| compound | symmetry | system | method | remark | cell volume per atom [A^3/atom] |
|---|---|---|---|---|---|
| Al₄Pt | C2/m | P = 10 GPa | PBE | - | 15 |
| V₄HfC₃ | P6₃/mmc | -1% uniaxial strain parallel to [0001] | GFN1-xTB (tight binding) | doubtful: it relaxed to a cell whose proportions differ from the given one's by over 8% | 11 |